We ran LDA on Hf3Ta3Ir10 (space group P2/m) (remark: doubtful: it includes the strain energy of another functional's geometry) and found that its formation energy is -0.73 eV per atom.

When a Sn_Sb center in ScSbO₄ (space group I4₁md) (1 in 4) is calculated with mBJ, the total magnetic moment per cell is 1 Bohr magnetons and the maximum spin magnetic moment on a single atom is 0.397 Bohr magnetons.

We ran PBEsol on a two-dimensional (2D) nanosheet of hafnium pentatelluride and found that its valence band maximum below the vacuum level is 4.69 eV.

We ran LDA on a two-dimensional (2D) nanosheet of AlAsSiS (remark: doubtful) and found that its valence band maximum below the vacuum level is 5.83 eV.